Calculated properties

α-cristobalite SiO2(101) with 4.9 single silanols per nm², reaction O-WCl3(OH)* + H2O → O-WCl2(OH)2* + HCl (co-reactant's ligand exchange; following O-H* + WCl5 → O-WCl4* + HCl and then O-WCl4* + H2O → O-WCl3(OH)* + HCl; the grafted W is bonded to one O and one OH of the surface), 1.63 nm² cell / RPBE//r2SCAN+rVV10 (remark: r2SCAN+rVV10 missed its lab check on barriers; a higher saddle may lie on the way; a lower path may exist) / E_a (relative to the adsorbed state): 0.83 eV / saddle-point energy relative to the separated reactants: 0.02 eV / reverse activation energy from the adsorbed products: 0.15 eV / E_a,overall incl. desorption (largest energy increase from any state to a later one): 0.83 eV
rutile GeO2 (P4_2/mnm), mercury dopant on a germanium site, spin magnetic moments of 0 and 1 μB in charge states +2 and +1, respectively / DD-r2SCAN / transition level ε(+2/+1) measured from the VBM: 0.47 eV / transition level ε(+2/+1) measured down from the CBM: 4.53 eV
CoSi2 (Fm-3m), added Ni atom, having taken the site of one Co, which it pushed off / LAK + defect scattering theory (remark: not checked against measurements; less reliable, as a host atom has left its site) / Δρ_0/c in the dilute limit: 7.02 μΩ cm per at.%
formation of Al(N(CH3)2)2* and F* from Al(N(CH3)2)2F* on the Ni2Al3(10-11) slab terminated by Al atoms / rev-vdW-DF2 (remark: this method puts whole depositions too far uphill) / ΔE_rxn (species adsorbed separately): 0.48 eV
TaSi2 (P6222), free-standing 0.37 nm thick (10-10) film, 5 atomic layers, both faces Si-terminated and cut 0.66 Å above the next Si layer, 300 K, current along [0001] / PBEsol on rescaled r2SCAN geometries (remark: not checked against measurements) / ballistic conductance per unit width: 2.13 G₀/nm / Sharvin conductance per unit cross section G_Sh/A: 0.450 ×10¹⁵ S/m² / per-area ballistic conductance ratio (G/A)/(G/A)_bulk: 1.31 / relative conductivity σ/σ_bulk (constant-τ approximation, same τ for both): 1.30
AbA/CaC/AcA/CaC-stacked 4-layer MoSe2, anion positions in capital letters, lowest atomic plane first / optB86b-vdW (remark: not checked against measurements; sensitive to the choice of valence shells) / interlayer binding energy per van der Waals gap: 25.22 meV/Å^2
reaction Ru(Me-amd)2(CO)2* → Ru(Me-amd)(CO)2* + Me-amd* on Ru(10-15) precovered with 5.9 CO per nm², 1.69 nm² cell, Me-amd: N,N'-dimethylacetamidinate / r2SCAN+rVV10//rev-vdW-DF2 (remark: the same calculation in rev-vdW-DF2 missed its lab check on clean surfaces' barriers; any barrier to entering the layer is left out) / E_a,app (from the gas-phase reactant): -5.81 eV
NbSi2 (P6222), Na on Nb's site / r2SCAN meta-GGA / partial charge on sodium from Bader analysis: 0.76 e / local magnetic moment on Na: 0 μ_B / relaxation volume ΔV_rel: 5.1 Å³ / shortest Na-Si interatomic distance: 2.64 Å / shortest Na-Nb interatomic distance: 3.26 Å